Simulation summary

compound; space group; system; functional; magnetic moment per atom [μB/atom]
FeTaAs; P-62m, hexagonal; -; PBEsol; 0.2
(11-20)-oriented CuLiNaF6 surface; P312, trigonal; 10.1 Å film; HSE03; 0.2
(100)-oriented MnSr2O3Cl surface; P4/nmm, tetragonal; 5.8 Å film; PBEsol; 0.6
In8Se; -; (100) slab, about 11 Å thick, with Fe for the outermost In; r2SCAN; 0.7